Calculated properties

vdW-DF-cx run on Ge1 Sn2 (Fm-3m, #225) finished: volume = 28.1 A^3/atom
PET-MAD-S 1.6 (machine-learned potential) run on Ru1 Zn7 (Fm-3m, #225), -2% uniaxial strain along [001] finished: volume = 13.7 A^3/atom